DFT results

pentatitanium trisilicide (space group P63/mcm, No. 193), Mn5Si3-type structure, in tension along [0001], other stresses relaxed; r²SCAN (remark: run without spin, though a magnetic state lies lower at the highest stress); transverse strain along [2-1-10] at 1% tensile strain -0.1 %; transverse strain along [2-1-10] at 2.5% tensile strain -0.3 %; transverse strain along [2-1-10] at 5% tensile strain -0.6 %; transverse strain along [2-1-10] at 7.5% tensile strain -0.9 %
α-aluminum(III) oxide, Mg atom occupying an Al lattice site adjacent to a C atom occupying an Al lattice site, charge +3, spin 3/2, about C1 symmetry, nucleus: O with 3 Al at 1.86 to 2.00 Å, 2.77 Å from the atom with the most spin; HSE06 (remark: the ground state is unsure); isotropic part of the ¹⁷O hyperfine tensor -18.1 MHz; anisotropic ¹⁷O hyperfine coupling constant b (A∥ = a + 2b) -36.6 MHz; quadrupolar coupling constant χ of oxygen-17 -10.8 MHz; asymmetry parameter η 0.19; N↑ − N↓ in the atom's Voronoi cell 0.706 electrons; spin-up minus spin-down s occupation in the atom's PAW sphere 0.012 electrons
the reaction N2H4* → 2 NH2* on Rh(111) precovered with 11.9 F per nm², 1.01 nm² cell; optB88-vdW//rev-vdW-DF2 (remark: the same calculation in rev-vdW-DF2 missed its lab check on clean surfaces' barriers); barrier height from the adsorbed reactant to the transition state 2.18 eV; transition-state energy relative to that on the clean surface, both referenced to the gas phase 0.12 eV
bare β-Ga2O3(010), ordered monolayer of the sulfonic acid C12H26O3S (R-SO3H → RSO3* + H*, R = dodecyl, H* on a surface anion); r²SCAN+rVV10 on rev-vdW-DF2 geometries (remark: not checked against measurements; the uncoated surface has a lower, rebuilt form; a small difference, which magnifies errors); ΔE_rxn per additional molecule for a coverage change from 1.46 to 2.91 nm⁻² (exothermic if negative) -3.7 eV; ΔE_rxn per additional molecule for a coverage change from 2.91 to 4.37 nm⁻² (exothermic if negative) -3.6 eV
low-density amorphous structure of InGaZnO4 at 5.24 grams per cubic centimetre, mean spectrum of 8 random O atoms, defect-free, quenched sample 5, 1 eV broadening, energy scale calibrated to ZnO's measured peak; r²SCAN with half a core hole (remark: such values missed their lab check; a learned potential made the glass); leading-edge position of the O K-edge XAS at σ_abs = 0.25 Mb 531.85 eV; centre of gravity of the oxygen K-edge X-ray absorption spectrum over 528–548 eV 538.87 eV; photon energy hν of the single maximum in the O K-edge photoabsorption cross-section 534.6 eV
amorphous indium gallium oxide with an atomic In:Ga ratio of 1:5, Ga atom (bonded to 5 O; to 4 O without the defect; 3.81 Å from the defect) at an O vacancy with one H 2.9 Å away (charge -1; as H on metal; the missing O was bonded to 4 Ga; the metals nearest to the vacant site are Ga at 1.4 Å, Ga at 1.5 Å, Ga at 2.4 Å, Ga at 3.5 Å and Ga at 3.8 Å); HSE06 on r²SCAN geometries (remark: such values missed their lab check; a learned potential made the glass; metals trap two of the electrons, and in HSE06 such forms are almost never as stable as charge +1); ⁷¹Ga C_Q 19.0 MHz
amorphous In-Ga oxide (In:Ga = 1:2), O atom (bonded to 1 In and 2 Ga at 1.89 to 2.11 Å) (the higher in coupling of 2 such), defect-free, quenched sample 5; LAK on r²SCAN geometries (remark: such values missed their lab check; a learned potential made the glass); ¹⁷O C_Q 4.15 MHz
SiC (space group P63mc), Ga on Si's site at the C core of the basal 90° Shockley partial, 4H polytype, Burgers vector 1/3⟨1-100⟩, line along ⟨11-20⟩, glide plane (0001), core structure: glide set, with the single-period reconstruction, one defect per 12.3 Å of line; r²SCAN; shortest interatomic distance to Ga at the core in charge state -1 2.00 Å; net atomic charge of Ga at the dislocation core from Löwdin population analysis, charge state -1 0.54 e; distance of the lowest-energy site from the dislocation core centre, charge state -1 3.1 Å; ΔV/V (Voronoi) of its most favorable site in the clean core (q = -1) 6.3 %